First-principles data

With rVV10, we obtain for Hf5InN4 (Pm) a mean interatomic distance between indium and its 3 nearest neighbouring atoms of 2.749 Å and a mean interatomic distance between hafnium and its 3 nearest neighbouring atoms of 2.274 Å.